Simulation summary

r2SCAN run on cubic Pt1 Si2 [No. 225] finished: bulk modulus = 169 GPa
HSE06 run on rhombohedral Cl6 In1 Tl2 Y1 [No. 146] finished: elastic Debye temperature = 102.4 K
r2SCAN run on monoclinic N1 W1 [No. 8] finished: lattice constant a = 7.152 Å, lattice constant b = 2.916 Å, lattice constant c = 4.267 Å, density = 15.09 g/cm³, mean distance to the nearest neighbour = 2.085 Å, β of the conventional cell = 101.8 ° [lab value: N1 W1 (phase not stated): density = 15940 kg/m³]
r2SCAN run on orthorhombic Ge1 O4 Sn1 [No. 65] finished: theoretical smallest direct gap = 1.833 eV
HSEsol run on tetragonal Ag3 Au2 [No. 139], 3 GPa finished: density of states within about 0.2 eV of the Fermi level = 0.222 states/eV per atom
PET-OMat-S (machine-learned potential) run on cubic O2 W1 [No. 225] (remark: without LO-TO splitting) finished: top optical phonon = 581 cm⁻¹
PBE0 run on orthorhombic Br4 Li2 Mg1 [No. 65], [100], [001] shear strain component = +0.75% (remark: without LO-TO splitting) finished: top optical phonon = 335 cm⁻¹
PBEsol run on orthorhombic Al1 Co3 Mn2 [No. 65], +2.25% biaxial (100) strain at constant perpendicular cell length finished: density of states within about 0.2 eV of the Fermi level = 0.480 states/eV per atom, spin polarisation near the Fermi level = 82.00 %, largest spin moment on one atom = 2.700 μB, energy relative to the unstrained cell = 17.42 meV/atom, mean in-plane stress, positive in tension = 10.49 GPa
LDA run on orthorhombic Al4 O10 Ti1 Zr1 [No. 38] finished: hole mass (harmonic mean over directions) = 1.072 m_e
WC run on orthorhombic Al2 Cu1 Pt1 [No. 65], keeping the IrPtAl2 lattice finished: density of states within about 0.2 eV of the Fermi level = 0.274 states/eV per atom, mean Fermi velocity = 8.192 10⁵ m/s
HSE12s+SOC run on tetragonal Al1 Mo2 Ru3 [No. 123] finished: theoretical band gap = 0.00 eV
SevenNet-l3i5 (machine-learned potential) run on Cs2NaInBr4 [P2/m] finished: volume = 41.5 Å³ per atom
PBEsol run on tetragonal Nb2 V1 Zn1 [No. 123] finished: density of states within about 0.2 eV of the Fermi level = 0.875 states/eV per atom, mean Fermi velocity = 3.181 10⁵ m/s, shear modulus (Hill average) = 42.44 GPa, Young's modulus (Hill average) = 117.6 GPa, elastic constant C11 = 230.2 GPa, elastic constant C12 = 164.9 GPa
HSE06 run on TiPtSi [F-43m] finished: theoretical band gap = 1.70 eV
optB88-vdW run on orthorhombic As1 Co1 S1 [No. 31] finished: density of states within about 0.2 eV of the Fermi level = 0.100 states/eV per atom
HSE06 run on rhombohedral Cd4 S1 Se1 Te2 [No. 160], -0.5% (0001) biaxial strain finished: lattice constant a = 4.423 Å, lattice constant c = 43.83 Å, density = 5.474 g/cm³, mean distance to the nearest neighbour = 2.675 Å, shortest distance from Se to its first shell of neighbours = 2.650 Å, longest distance from Se to its first shell of neighbours = 2.687 Å
HSE06 run on SrCa2O3 [P-3m1], at 12 GPa finished: theoretical band gap = 4.90 eV
r2SCAN+D3(BJ)-ATM run on KRbTiF4Cl2 [Cm] finished: highest zone-centre vibration of the computed cell = 599.3 cm⁻¹
LDA run on monoclinic Ge1 Sb1 Te3 [No. 11] finished: theoretical band gap = 0.00 eV
rev-vdW-DF2 run on monoclinic Bi2 In2 Sn1 [No. 12] (remark: without LO-TO splitting) finished: top optical phonon = 102 cm⁻¹
N12 run on InH3 [Immm] (remark: doubtful: it includes the strain energy of another functional's geometry) finished: energy of formation = 0.55 eV per atom
PBEsol run on Hf3ScTi4P4 [I4mm] finished: bulk modulus = 161 GPa
r2SCAN+SOC run on tetragonal Cu1 Si2 Ti1 [No. 129] finished: energy of formation = -0.44 eV per atom
LDA run on tetragonal Ag2 B1 In1 S4 [No. 82], +3% (001) biaxial strain finished: theoretical band gap = 0.89 eV
HSE06 run on cubic Hf3 Zr1 [No. 221] (remark: without LO-TO splitting) finished: top optical phonon = 140 cm⁻¹
HSE06 run on TiNbSnC [P63mc] finished: density of states within about 0.2 eV of the Fermi level = 0.439 states/eV per atom
PBEsol run on tetragonal Fe1 Ni1 Rh1 [No. 107] finished: lowest optical phonon at the zone centre (negative if imaginary) = 156.8 cm⁻¹
AM05 run on RhPt3 [P4/mmm] finished: volume = 14.6 Å³ per atom
PBEsol run on Hf3ZrGe4Sb4 [I4mm], at 3 GPa finished: density of states within about 0.4 eV of the Fermi level = 0.329 states/eV per atom
r2SCAN run on Mg3BN3 [P4/mmm], -3% biaxial strain in the (001) plane finished: energy relative to the unstrained cell = 20.17 meV/atom, mean in-plane stress, positive in tension = -10.56 GPa
HSE06 run on tetragonal Cu1 Ni1 Zr4 [No. 97] (remark: without LO-TO splitting) finished: top optical phonon = 216 cm⁻¹
HSE12s run on orthorhombic Mn2 Ta3 Ti4 V1 [No. 38] (remark: doubtful: it relaxed to a cell whose proportions differ from the given one's by over 8%) finished: volume = 15.6 Å³ per atom